Calculated properties

Crystal	Symmetry	Case	Method	Remark	Result
trigonal Al3InN4	No. 156	-	PBEsol	-	lowest ω_opt(Γ) (< 0 if imaginary) 93.87 cm^-1; average ε_∞ 5.374
orthorhombic Sn2Ag3Co3	No. 25	-	MACE-MPA-0 (machine-learned potential)	-	lowest ω_opt(Γ) (< 0 if imaginary) 54.06 cm^-1
tetragonal RuCaO2S	No. 123	cell parameters taken from SrRuO2S	PBE	doubtful	net spin moment 0.12 μB/atom
tetragonal SnHf2Sr3O9	No. 123	pressure: 5 GPa	r2SCAN	-	mean atomic volume 13.4 Å^3/atom